{"formula": "Ba₂Cu₂O₃", "case": "(100) film, ≈13-Å-thick layer, indices in the ordered crystal's lattice basis", "xc": "SG4", "electron affinity [eV]": 1.61}
{"formula": "HfPt₄S₂Se₈", "case": "sheet", "xc": "HSE06 hybrid DFT", "electron affinity [eV]": 4.33}
{"formula": "K₂MnCl₄Br₂(1 0 1)", "sg": "I4/mmm", "case": "5.7 Å thin film", "xc": "r2SCAN+rVV10", "electron affinity [eV]": 5.57}
{"formula": "Si(0 1 0)", "sg": "C2/m", "case": "7.7 Å layer with hydrogen surface passivation", "xc": "HSE06 hybrid DFT", "electron affinity [eV]": 2.91}
{"formula": "CsLaTe₂(112̄0)", "sg": "R3̄m", "case": "4.7 Å thin film", "xc": "DFT (PBEsol)", "electron affinity [eV]": 2.46}
{"formula": "Cs2PbCl2Br2", "sg": "I4/mmm", "case": "(100) surface, 14.0 Å film", "xc": "HISS", "electron affinity [eV]": 2.22}
{"formula": "HgPb₂Br₄(0 0 1)", "sg": "C2/m", "case": "7.2 Å thin film", "xc": "HSE12s", "electron affinity [eV]": 4.57}
{"formula": "KICl₂(0 0 1)", "sg": "C2/c", "case": "13.0 Å thin film", "xc": "DFT (PBEsol)", "electron affinity [eV]": 3.96}
{"formula": "SbSe₂", "sg": "C2/m", "case": "sheet, number of layers: 1", "xc": "HSE12s", "electron affinity [eV]": 3.88}
{"formula": "CuIn2AsS2", "sg": "I-4m2", "case": "(100) surface, 4.1 Å film", "xc": "r2SCAN+D3(BJ)", "electron affinity [eV]": 4.06}
{"formula": "In₂Ga₂Se₃Te", "case": "neutral missing Se atom (V_Se) (site 3 of 3) in a sheet, supercell of 32 atoms", "xc": "r2SCAN meta-GGA", "remark": "doubtful", "electron affinity [eV]": 4.45}
{"formula": "KLiCrO₄(1 0 0)", "sg": "I4̄", "case": "13.8 Å thin film", "xc": "HSE06 hybrid DFT", "electron affinity [eV]": 3.18}